{"compound": "In substituting for S in free-standing monolayer 2H-MoS₂", "method": "rev-vdW-DF2", "thermodynamically stable charge state with the Fermi level at mid-gap [e]": 0.00}
{"compound": "a vacancy of P in free-standing monolayer phosphorene", "method": "dielectric-dependent range-separated hybrid r2SCAN", "remark": "a charge is only barely stable", "thermodynamically stable charge state with the Fermi level at mid-gap [e]": 0.00, "largest stable q (signed) [e]": 1, "q_min (stable charge states) [e]": -1}
{"compound": "O on Se's site beside a vacancy of Se in the same plane in free-standing monolayer 2H-MoSe2", "method": "rev-vdW-DF2", "thermodynamically stable charge state with the Fermi level at mid-gap [e]": 0.00}
{"compound": "Sn_i (intralayer) in free-standing monolayer 1T-SnSe₂", "method": "r2SCAN+rVV10", "thermodynamically stable charge state with the Fermi level at mid-gap [e]": 1}
{"compound": "S on Zr's site in free-standing monolayer 1T-ZrS2", "method": "HSE06 hybrid DFT", "thermodynamically stable charge state with the Fermi level at mid-gap [e]": 0.00, "largest stable q (signed) [e]": 2, "q_min (stable charge states) [e]": -2}
{"compound": "CH2 on Se's site in free-standing monolayer 2H-WSe2", "method": "r2SCAN+rVV10", "thermodynamically stable charge state with the Fermi level at mid-gap [e]": 0.00}
{"compound": "hafnium ad-atom on a single freestanding sheet of 2H-phase MoTe₂", "method": "HSE06 hybrid DFT", "remark": "a charge is only barely stable", "thermodynamically stable charge state with the Fermi level at mid-gap [e]": 1, "largest stable q (signed) [e]": 1, "q_min (stable charge states) [e]": -1}
{"compound": "V_N–Sn_B pair in isolated 1L h-BN", "method": "HSE06 hybrid DFT", "thermodynamically stable charge state with the Fermi level at mid-gap [e]": 0.00, "largest stable q (signed) [e]": 1, "q_min (stable charge states) [e]": -1}
{"compound": "N atom at an interstitial site inside a suspended 2H-WS₂ monolayer", "method": "rev-vdW-DF2", "thermodynamically stable charge state with the Fermi level at mid-gap [e]": 0.00}
{"compound": "1T-ZrSe₂ (monolayer, free-standing), defect: Cl adatom", "method": "HSE06 hybrid DFT", "thermodynamically stable charge state with the Fermi level at mid-gap [e]": -1, "largest stable q (signed) [e]": 1, "q_min (stable charge states) [e]": -1}
{"compound": "substitutional defect Ga_Sn in an unsupported 1T-SnS₂ sheet one monolayer thick", "method": "rev-vdW-DF2", "thermodynamically stable charge state with the Fermi level at mid-gap [e]": -1}
{"compound": "O on S's site in free-standing monolayer WSSe (Janus 2H)", "method": "HSE06 hybrid DFT", "thermodynamically stable charge state with the Fermi level at mid-gap [e]": 0.00, "only thermodynamically stable charge state [e]": 0.00}